Crystal; Symmetry; Method; Theoretical energy band gap [eV]
Tl6TaVS8; P-43m; HSE06; 2.87